Ta diffusion along the Σ5(310)[001] symmetric tilt GB in bcc Mo by DFT-PBEsol (remark: the same calculation in r2SCAN missed its lab check) -> energy of the substitutional Ta above the most stable state of Ta there 0.00 eV, energy of the pair of substitutional Ta and a vacancy on Mo sites above the most stable state of Ta there 1.71 eV, energy of the Ta interstitial or interstitialcy above the most stable state of Ta there 1.94 eV